Computed values

crystal  symmetry  case  functional  remark  result
m-hafnium oxide  -  rhenium substitutional on hafnium (Re(Hf))  HSE06  -  highest stable charge 3 e; lowest stable charge -3 e
2H-MoS2  P63/mmc  interstitial C  HSE06  a lower state may be missing; this method missed its lab check  highest stable charge 0.00 e
trigonal yttrium oxyfluoride  -  silicon at an interstitial site (Si(i))  r²SCAN with HSE06 band edges  a lower state may be missing; the guest may have taken a host atom's site; a further charge may be stable  highest stable charge 4 e
cubic cadmium sulfide  F-43m  oxygen at an interstitial site (O(i))  DD-RSH-CAM  a lower state may be missing; this method missed its lab check  highest stable charge 1 e
GeSi3  P-4m2  Na on Ge's site, an ordered alloy  r²SCAN with HSE06 band edges  a further charge may be stable; this method missed its lab check  highest stable charge 1 e; lowest stable charge -1 e
4H-SiC  P63mc  interstitial P  r²SCAN with HSE06 band edges  a lower state may be missing; a further charge may be stable  highest stable charge 3 e; lowest stable charge -1 e
zinc-blende boron phosphide  F-43m  arsenic substitutional on boron (As(B))  HSE06  a further charge may be stable  highest stable charge 2 e; lowest stable charge 0.00 e
triclinic ordered Hf0.5Zr0.5O2  P-1  phosphorus substitutional on zirconium (P(Zr)), atomically ordered alloy  r²SCAN with HSE06 band edges  this method missed its lab check  highest stable charge 1 e; lowest stable charge -1 e
tetragonal tin monoxide  -  nitrogen substitutional on oxygen (N(O))  HSE06  this method missed its lab check  highest stable charge 0.00 e; lowest stable charge -1 e
wurtzite beryllium oxide  -  chlorine substitutional on oxygen (Cl(O))  HSE06  this method missed its lab check  highest stable charge 1 e; lowest stable charge -1 e
C-type yttrium oxide  -  lead substitutional on yttrium (Pb(Y)), 8a site, CN = 6 (O), d_avg = 2.28 Å  HSE06  this method missed its lab check  highest stable charge 1 e
C  Fd-3m  interstitial Fe  DD-RSH-CAM  a lower state may be missing; a charge may not be stable; this method missed its lab check  highest stable charge 2 e; lowest stable charge -2 e
B-tantalum pentoxide  C2/c  boron at an interstitial site (B(i))  r²SCAN with HSE06 band edges  a lower state may be missing; a further charge may be stable  highest stable charge 3 e; lowest stable charge 1 e
α-gallium oxide  R-3c  chromium at an interstitial site (Cr(i))  r²SCAN with HSE06 band edges  a lower state may be missing; a charge may not be stable; the carriers may be the host's own; a further charge may be stable  highest stable charge 6 e
tellurium-I  -  silicon at an interstitial site (Si(i))  DD-RSH-CAM  a lower state may be missing; a charge may not be stable; a further charge may be stable; this method missed its lab check  highest stable charge 2 e; lowest stable charge 0.00 e
zinc-blende GeSi  F-43m  I on Ge's site  r²SCAN with HSE06 band edges  -  highest stable charge 2 e